First-principles data

1. bixbyite In2O3 (Ia-3), Tc on In's site, charge +1, spin 3/2, on the In site with 6 O at a mean 2.18 Å, about S6 symmetry: DD-PBE0 on HSE06 geometries N↑ − N↓ summed over all In atoms 0.07 electrons, N↑ − N↓ summed over all O atoms 0.45 electrons, N↑ − N↓ summed over all Tc atoms 2.47 electrons